Crystal, Symmetry, Theory, Volume [Å³ per atom]
C₁₈H₂₄Cl₂N₄O₂, P1̄, r2SCAN+rVV10, 9
Ga1 Ir1 Rh1 Zn1, F4̄3m, r²SCAN, 13
Al2 Ba1 Mg1 Si1, Imm2, r²SCAN, 24
Hf6 Sc1 Zr1, Amm2, r²SCAN, 23